Calculations on antipolar o-HfO2 (Pbca) with 3.12% of cation sites occupied by Mg and 3.12% by Mo (cell and ions relaxed to zero stress, single Hf30MgMoO64 SQS cell) with HSE06 on r2SCAN+rVV10 geometries (remark: not checked against measurements) yield a highest filled level relative to the polar Pca21 phase's (aligned at the anions) of -0.15 eV and a lowest empty level relative to the polar Pca21 phase's (aligned at the anions) of -0.01 eV.

With PBE0-D3(BJ)/SMD//B3LYP-D4, we obtain for Zr–O bond cleavage in ZrF3-OZr(OH)3 (a cluster model of ZrO2) by H3PO4 in aqueous solution (plus 3 explicit H2O, etchant conc. 1 M, route beginning with attachment of the incoming group to the metal) (remark: this method missed its lab check; includes the metal's uptake of water; the metal may hold too few waters; forms with a further bridge, which can be much lower, were left out) a Gibbs energy of the product complex relative to the separated reactants (25 °C) of -85.0 kJ/mol.

Calculations on single-layer AgBiP2Se6 with the CuInP2S6 structure (P up, relaxed from a polar starting geometry) with r2SCAN+rVV10 (remark: not checked against measurements) yield a thickness between its outer atomic planes of 3.58 Å, an out-of-plane 2D polarization (positive upward) of 0.690 pC/m and an electrostatic potential step (vacuum above minus below) of 0.078 V.

Calculations on a Zn atom (neighbours O at 1.93, 1.98, 2.05 and 2.12 Å; nearest metal Zn at 2.60 Å; 4.77 Å from the defect) at an O vacancy holding one H (charge 0; as H on metal; the missing O was bonded to 1 Ga and 2 Zn; nearest metals Ga at 1.7 Å, Zn at 2.0 Å, Zn at 2.1 Å, Ga at 2.9 Å and Zn at 3.3 Å) in amorphous Ga-Zn oxide (Ga:Zn = 1:1) with LAK on r2SCAN geometries (remark: not checked against measurements; a learned potential made the glass; it may ionize in a larger cell; the isotropic part lacks core polarization; this form is never the stable one in HSE06) yield an isotropic ⁶⁷Zn hyperfine coupling of 20.2 MHz, a principal ⁶⁷Zn hyperfine value (smallest in size) of 19.9 MHz, a principal ⁶⁷Zn hyperfine value (middle in size) of 20.0 MHz and a principal ⁶⁷Zn hyperfine value (largest in size) of 20.8 MHz.

Calculations on an O atom (neighbours Ga at 1.83 Å (which has 4 O), Ga at 1.84 Å (4 O), Zn at 2.06 Å (4 O)) in amorphous In-Ga-Zn oxide (In:Ga:Zn = 2:3:1) (defect-free, quenched sample 1, 1 eV broadening, energy scale calibrated to ZnO's measured peak) with r2SCAN with a full core hole (remark: such values missed their lab check; a learned potential made the glass) yield an onset of the O K-edge absorption (where the cross-section reaches 0.25 Mb) of 532.66 eV, a centroid of the O K-edge absorption (over 528 to 548 eV) of 538.50 eV, a peak energy of the O K-edge absorption (1st of 2 peaks) of 535.7 eV and a peak energy of the O K-edge absorption (2nd of 2 peaks) of 537.7 eV.

Calculations on Na_i diffusion in tungsten mononitride (Pm-3m) with optB86b-vdW on r2SCAN geometries (remark: not checked against measurements) yield a migration barrier (in all three dimensions) of 6.71 eV and a solution energy at the highest saddle (against bulk Na) of 7.35 eV.

With rev-vdW-DF2//r2SCAN+rVV10, we obtain for dicobalt hexacarbonyl tert-butylacetylene adsorbed on α-cristobalite SiO2(101) with 4.9 F per nm² (coverage 0.61 per nm², intact) (remark: not checked against measurements) an adsorption energy (negative if bound) of -0.58 eV.

With ωB97X-D3(BJ), we obtain for the gas-phase protolysis MoOCl3 + H2O2 → MoO(OOH)Cl2 + HCl a Mo-O distance (new bond in the first product) of 1.95 Å, a Mo-O Mayer bond order (new bond in the first product) of 1.16, a Hirshfeld charge on the Mo in the first product of 0.77 e, a H-Cl distance (new bond in the second product) of 1.28 Å and a H-Cl Mayer bond order (new bond in the second product) of 0.99.

With optB88-vdW on rev-vdW-DF2 geometries, we obtain for an ordered monolayer of the carboxylic acid C13H10O2 (R-COOH → RCOO* + ½ H2, R = biphenyl-4-yl) on bare Ag(111) (remark: not checked against measurements; a small difference, which magnifies errors) a reaction energy per added molecule (on going from 3.47 to 3.97 per nm², negative if favourable) of -1.5 eV and a reaction energy per added molecule (on going from 3.97 to 4.63 per nm², negative if favourable) of -2.3 eV.

Calculations on (0001)-oriented wurtzite-type AlN between Ru(0001) electrodes at zero bias (8 cation planes thick, hcp Ru strained to fit the film, abrupt single-domain model, with 1/3 N removed for each outermost cation at its top interface, polarized away from the top interface) with r2SCAN+rVV10 (remark: not checked against measurements; sensitive to the k-mesh in the reference capacitor) yield a shift of the top interface's electron barrier from the stoichiometric interface's of -0.65 eV.

With PBEsol on HSE06 geometries, we obtain for a complex of S replacing N and Ca replacing Al in aluminium nitride (charge +1, spin 1/2, about Cs symmetry, nucleus: Al with 4 N at 1.86 to 1.90 Å, 1.9 Å from the atom with the most spin, mean of 2 alike) a net spin on the atom (in its Voronoi cell) of -0.001 electrons.

With r2SCAN + harmonic transition-state theory, we obtain for F_i diffusion in Ti2AlC (P63/mmc) (slowest direction, parallel to [001]) (remark: not checked against measurements; one saddle of the network is mostly a move of host atoms, with an assumed prefactor) a log10 of the diffusivity in m²/s (100 °C) of -75.8, a log10 of the diffusivity in m²/s (400 °C) of -44.4, a log10 of the diffusivity in m²/s (800 °C) of -29.9, an activation energy of diffusion (Arrhenius slope at 400 °C) of 5.21 eV and a log10 of the diffusion prefactor D0 in m²/s (400 °C) of -5.4.

With r2SCAN ΔSCF on r2SCAN+rVV10 geometries, we obtain for a C atom (in C9H17N2Zr; bonded to H, 2 C and Zr; one of 5 alike) of the adsorbed product of the step Si-H* + ZrCp(NMe2)3 → Si-Zr(C5H5)(NMe2)2* + HNMe2 on (2×1)-reconstructed Si0.5Ge0.5(100) with each dimer atom capped by a single H (θ = 0.82 nm⁻²) (remark: its lab check passed, but had no case like this; one random arrangement of the alloy; the product may have lower forms) a core-level C 1s binding energy (from the vacuum level of the adsorbate-free surface, calibrated to one measured line) of 289.64 eV.

Calculations on the reaction O-AlH2(NEtMe2)* + H2O → O-AlH(OH)(NEtMe2)* + H2 (co-reactant's ligand exchange; following O-H* + AlH3(NEtMe2) → O-AlH2(NEtMe2)* + H2; the grafted Al is bonded to one O and one OH of the surface) on (0001)-oriented α-Al2O3 with a hydroxylated surface, 15.3 bridge-bonded OH per nm² (lateral cell area of 1.37 nm²) with ωB97M-V//r2SCAN+rVV10 (remark: not checked against measurements) yield an adsorption energy before reaction (negative if bound) of -0.67 eV.

With r2SCAN+rVV10 with HSE06 band edges, we obtain for interstitial Pt in zinc-blende CdTe (F-43m) (with the pure elements as reservoirs) (remark: a lower state may be missing; not checked against measurements) a formation energy with Fermi level in mid gap of 1.51 eV and a most stable charge with Fermi level in mid gap of 0.00 e.

Calculations on a surface Cu atom (bonded to O, and to N of the adsorbate; 0.6 Å below the adsorbate-free surface's top heavy atom) beside intact adsorbed aniline on bare (111) face of Cu2O (θ = 0.81 nm⁻²) with HSE06 ΔSCF on r2SCAN+rVV10 geometries (remark: its lab check passed, but had no case like this; another termination may be more stable; the surface is metastable, as it has a lower form; includes a rearrangement of the slab; less sure for a transition metal in a compound) yield a core-level Cu 2p3/2 binding-energy shift (relative to the substrate's own line) of 0.47 eV.

Calculations on a shorted FeCAP made of (001)-oriented Pca21 Hf0.5Zr0.5O2 and (111)-oriented, titanium-terminated TiN electrodes (8 cation planes thick, ordered alloy, rock-salt TiN strained to fit the film, abrupt single-domain model, polarization counted from cubic fluorite, with Nb in place of all the outermost cations and 1/2 O added for each outermost cation at its top interface) with PBEsol on r2SCAN+rVV10 geometries (remark: not checked against measurements) yield a difference between the polarities in the two interfaces' mean electron barrier (polarized up minus down) of 0.13 eV and an energy difference between the polarities (polarized up minus down) of -0.33 J/m².

With r²SCAN, we obtain for a Zn atom (bonded to 5 O; 3.90 Å from the defect) at an O vacancy with one H 3.6 Å away (charge -1; as H on metal; the missing O was bonded to 2 In and 1 Zn; the metals nearest to the vacant site are In at 1.6 Å, In at 2.1 Å, In at 2.2 Å, Zn at 2.6 Å and Zn at 3.1 Å) in amorphous In-Ga-Zn oxide (In:Ga:Zn = 3:1:1) (remark: not checked against measurements; a learned potential made the glass; it may ionize in a larger cell; metals trap two of the electrons, and in HSE06 such forms are almost never as stable as charge +1; without the cell's charged background, about 0.2 eV higher per unit of positive charge; with the core hole its sign may differ) an initial-state Zn 1s binding-energy shift (relative to its element's mean in the defect-free film) of -0.12 eV and an initial-state Zn 1s binding-energy shift (relative to the same atom without the defect) of 0.02 eV.

Calculations on N on As's site next to S on As's site in zinc-blende GaAs (F-43m) (charge 0, spin 1/2, about Cs symmetry) with PBEsol on HSE06 geometries (remark: this charge is never the stable one; probably depends on the cell's size) yield a net spin on all the As atoms of 0.36 electrons, a net spin on all the Ga atoms of 0.52 electrons, a net spin on all the N atoms of 0.07 electrons and a net spin on all the S atoms of 0.04 electrons.

With LAK on r2SCAN geometries, we obtain for an O atom (bonded to 3 In and 1 Zn at 2.08 to 2.36 Å) in amorphous In-Zn oxide (In:Zn = 2:1) (defect-free, quenched sample 5) (remark: such values missed their lab check; a learned potential made the glass) a quadrupole coupling C_Q of ¹⁷O of 2.89 MHz.

With HSE06 on r2SCAN geometries, we obtain for N on Si's site at the Si core of the basal 90° Shockley partial in SiC (P63mc) (4H polytype, Burgers vector 1/3⟨1-100⟩, line along ⟨11-20⟩, glide plane (0001), core structure: glide set, with the double-period reconstruction, one defect per 12.3 Å of line) (remark: the same calculation in r2SCAN missed its lab check in Si) a binding energy to the dislocation (positive if they attract, Fermi level 0.6 eV above the valence band) of 2.75 eV and a binding energy to the dislocation (positive if they attract, Fermi level 2.91 eV above the valence band) of 3.60 eV.

With PBEsol ΔSCF on r2SCAN+rVV10 geometries, we obtain for a surface Hf atom (bonded to 3 O and 3 F, and to S of the adsorbate; 2.7 Å below the adsorbate-free surface's top heavy atom) beside intact adsorbed H2S on a-HfO2 with F coverage of 6.7 nm⁻² (θ = 0.84 nm⁻²) (remark: its lab check passed, but had no case like this; one small patch, and a learned potential made the glass; the surface is metastable, as it has a lower form; less sure for a transition metal in a compound) a core-level Hf 4f7/2 binding-energy shift (relative to the substrate's own line) of 0.64 eV.

Calculations on the aqueous reaction HF + Si(OH)3(Si(GeH3)3) → SiF(OH)3 + SiH(GeH3)3 (undissociated molecules at 1 mol/L in pure water, no explicit solvent) with ωB97M-V/SMD//B3LYP-D4 (remark: checked against only a few measurements; the continuum hydrates HF too weakly) yield a Gibbs energy of reaction at 25 °C of -148.9 kJ/mol and an electronic energy of reaction of -133.2 kJ/mol.

Calculations on a Ga atom (bonded to 4 O; 2.76 Å from the defect) at interstitial H (charge +1; as a hydroxyl; nearest metals Zn at 2.6 Å, Ga at 2.8 Å, In at 2.8 Å, In at 2.8 Å and Ga at 2.9 Å) in amorphous indium gallium zinc oxide with an atomic ratio of In:Ga:Zn = 2:1:3 with r²SCAN (remark: not checked against measurements; a learned potential made the glass; includes a lasting rearrangement of the glass; without the cell's charged background, about 0.2 eV higher per unit of positive charge; with the core hole its sign may differ) yield an initial-state Ga 1s binding-energy shift (relative to its element's mean in the defect-free film) of -0.43 eV and an initial-state Ga 1s binding-energy shift (relative to the same atom without the defect) of -0.12 eV.

Calculations on a complex of a vacancy on the Mg sublattice and Sc replacing Mg in magnesium monoxide (charge +2, spin 3/2, about C2v symmetry, nucleus: Sc with 6 O at 2.05 to 2.17 Å, part of the defect, 3.57 Å from the atom with the most spin) with HSE (remark: transition-metal guests' couplings missed their lab check) yield a principal ⁴⁵Sc hyperfine value (smallest in size) of 0.15 MHz, a principal ⁴⁵Sc hyperfine value (middle in size) of -0.29 MHz, a principal ⁴⁵Sc hyperfine value (largest in size) of -0.39 MHz and a core-polarization part of the isotropic ⁴⁵Sc hyperfine coupling of 0.08 MHz.

Calculations on a Zn atom (bonded to 4 O; 3.01 Å from the defect) at interstitial H (charge +1; as a hydroxyl; nearest metals Zn at 2.3 Å, Zn at 2.4 Å, Zn at 2.6 Å, Zn at 2.7 Å and Zn at 2.8 Å) in a-InZnO (In:Zn = 1:5) with r²SCAN (remark: such values missed their lab check; a learned potential made the glass; includes a lasting rearrangement of the glass) yield a quadrupole coupling C_Q of ⁶⁷Zn of 35.4 MHz and a field-gradient asymmetry η of 0.51.

Calculations on a complex of a native O interstitial and Al replacing Y in cubic yttrium sesquioxide (Ia-3) (charge -2, C1 symmetry, atom: the defect's O, with 1 Al, 3 Y and 6 O as neighbours) with r²SCAN yield a single-atom (Einstein) wavenumber (stiffest axis, with all other atoms held) of 680 cm-1, a single-atom (Einstein) wavenumber (middle axis, with all other atoms held) of 516 cm-1 and a single-atom (Einstein) wavenumber (softest axis, with all other atoms held) of 483 cm-1.

With LAK on r2SCAN geometries, we obtain for an O atom (bonded to 2 In and 2 Zn at 2.01 to 2.22 Å) in amorphous In-Ga-Zn oxide (In:Ga:Zn = 5:1:3) (defect-free, quenched sample 6) (remark: such values missed their lab check; a learned potential made the glass) a quadrupole coupling C_Q of ¹⁷O of 2.44 MHz.

With r²SCAN, we obtain for an ordered alloy with Zn substituting for 1 of 16 Mo atoms in molybdenum (Im-3m) (uncharged Mo15Zn ordered cell, symmetry Pm-3m, pulled along [100] under uniaxial stress) a strain energy (at 15% tensile strain) of 242.1 meV/atom.

With rev-vdW-DF2, we obtain for ScCp3 adsorbed on Al/Sc-terminated Al3Sc(111) precovered with 6.9 CH3 per nm² (2.03 nm² cell) a net Bader charge on the adsorbate of -0.04 e, a work function change on adsorption of 0.00 eV and a highest harmonic wavenumber of the adsorbate of 3164 cm-1.

Calculations on an O atom (bonded to 2 In and 1 Ga at 1.78 to 2.12 Å) in amorphous In-Ga oxide (In:Ga = 1:2) (defect-free, quenched sample 8) with LAK on r2SCAN geometries (remark: such values missed their lab check; a learned potential made the glass) yield a quadrupole coupling C_Q of ¹⁷O of 5.14 MHz.

With HSE06 on r2SCAN geometries, we obtain for an O atom (of a hydroxyl; neighbours Ga at 1.94 Å (which has 4 O), In at 2.29 Å (5 O), In at 2.35 Å (6 O); H at 0.978 Å; 0.98 Å from the defect) at interstitial H (charge +1; as a hydroxyl; nearest metals Ga at 2.4 Å, In at 2.6 Å, In at 2.7 Å, In at 3.4 Å and In at 3.6 Å) in a-InGaO (In:Ga = 3:1) (remark: such values missed their lab check; a learned potential made the glass) a quadrupole coupling C_Q of ¹⁷O of -5.99 MHz and a field-gradient asymmetry η of 0.65.